Simulation summary

Calculations on monoclinic Cd₆S₂SeTe₃ [Cm] with OFR2 yield a m_h* (harmonic average over directions) of 0.205 m_e.